Computed values

formula & symmetry & system & theory & remark & ΔE$_f$ [eV] \\
\hline
Cd5S3Se2 & Immm & neutral S vacancy (site 1 of 2), 30-atom cell, from the pure elements & r2SCAN+D4+SOC & doubtful: it includes the strain energy of another functional's geometry & 3.07 \\
Ta6MoC7 & C2/m & neutral C vacancy (site 3 of 4), 42-atom cell, from the pure elements & HSE06 & doubtful: it includes the strain energy of another functional's geometry & 0.23 \\
GaIn$_5$P$_2$As$_4$ & P3m1, trigonal & point defect Vac$_{As}^{×}$ (site 2 of 4), vs. pure elements, 48 atoms/cell & r2SCAN & - & 2.72 \\
Al$_4$GaCu$_7$ & P-1, triclinic & point defect Vac$_{Al}^{×}$ (next to 3 Al, 8 Cu and 1 Ga), vs. pure elements, 24 atoms/cell & LDA & doubtful: it includes the strain energy of another functional's geometry & 1.20 \\
Rh$_5$W & P-62m, hexagonal & point defect Vac$_{Rh}^{×}$ (next to 9 Rh and 3 W), supercell size: 36 atoms, chemical potential limit: W-rich & MACE-MPA-0 (machine-learned potential) & - & 1.63 \\
ordered SrZr$_{0.5}$Ti$_{0.5}$O$_3$ & C2/m, monoclinic & point defect Vac$_{Zr}^{×}$, vs. pure elements, 40 atoms/cell & r2SCAN+D3(BJ)-ATM & - & 16.91 \\
Pt$_2$Ru$_3$La$_8$ & P-1, triclinic & point defect La$_{Ru}^{×}$ (7-fold site), vs. pure elements, 26 atoms/cell & HSE06 & doubtful: it includes the strain energy of another functional's geometry & 1.00 \\
Ni$_5$Si$_2$ & Cccm, orthorhombic & point defect Vac$_{Ni}^{×}$ (12-fold site), supercell size: 28 atoms, chemical potential limit: Si-rich & r2SCAN+rVV10 & - & 0.63 \\
Cu$_2$Ge & P4/nmm, tetragonal & point defect Ge$_{i}^{×}$, supercell size: 24 atoms, chemical potential limit: Cu-rich & r2SCAN & doubtful: the cell, or its vacuum, may be too small for this result & 1.08 \\
ordered Hg$_{0.375}$Zn$_{0.625}$S$_{0.5}$Te$_{0.5}$ & Pm, monoclinic & point defect Hg$_{i}^{×}$, vs. pure elements, 32 atoms/cell & r2SCAN+rVV10+SOC & doubtful: it includes the strain energy of another functional's geometry & 2.04 \\
Al$_8$Co$_4$Sc & I4/mmm, tetragonal & point defect Al$_{Co}^{×}$, vs. pure elements, 26 atoms/cell & SevenNet-0 (machine-learned potential) & - & 1.04 \\
Zn$_6$CdPbSe$_8$ & P-42m, tetragonal & point defect Vac$_{Se}^{×}$ (4-fold site), vs. pure elements, 32 atoms/cell & PBEsol & - & 2.77 \\